At the DFT (r2SCAN) level, chalcopyrite MgGeAs2 shows an energy of formation of -0.36 eV/atom.
According to r2SCAN+rVV10, AgGe2As3 (Cc) has an energy of formation of 0.04 eV/atom.
At the r2SCAN+U level, Ruddlesden–Popper Ti2Sr3O7 shows an energy of formation of -3.41 eV/atom.
According to DFT (r2SCAN), CdHgTe2 (C2/m) has an energy of formation of -0.25 eV/atom.
At the DFT (r2SCAN) level, Al7Gd8SbO24 (P-1) shows an energy of formation of -3.35 eV/atom.
According to DFT-PBEsol, BiGa2Te (P4/mmm) has an energy of formation of -0.05 eV/atom.
According to optB86b-vdW, Y3C (Immm) has an energy of formation of -0.22 eV/atom.
At the DFT (r2SCAN) level, Ho2Os2Al (Immm) shows an energy of formation of -0.48 eV/atom.
According to r2SCAN+rVV10, SrTeO4 (P2_1/c) (NSP calculation) has an energy of formation of -2.04 eV/atom.
At the r2SCAN+rVV10 level, Bi2TeO6 (Cmce) shows an energy of formation of -1.35 eV/atom.
According to r2SCAN+rVV10, wurtzite-derived Mg2SbN3 has an energy of formation of -0.58 eV/atom.
At the r2SCAN+rVV10 level, Sn3RbAs3 (Pnma) shows an energy of formation of -0.33 eV/atom.